Computed values

| Formula | Space group | Method | Remark | Magnetization M [μB per atom] |
|---|---|---|---|---|
| MgNb2Se4 | Pbcn | DFT (r2SCAN) | - | 0.00 |
| Nb9C6Sb2 | P-31m | DFT (r2SCAN) | - | 0.00 |
| triclinic NaSr4GdAg6As6O24 | P-1 | DFT (r2SCAN) | the magnetic order is undecided | 0.17 |
| trigonal Ti2ScCuN4 | P-3m1 | DFT (r2SCAN) | - | 0.00 |
| monoclinic GaEu3O | P21/m | DFT (r2SCAN) | - | 0.00 |
| hexagonal Sn2CdIr6B3 | P-62m | DFT (r2SCAN) | - | 0.00 |
| Li2GaTi2IrO8 | P212121 | r2SCAN+U | - | 0.00 |
| tetragonal GaCo4Fe7 | P4/mmm | DFT (r2SCAN) | the magnetic order is undecided | 0.00 |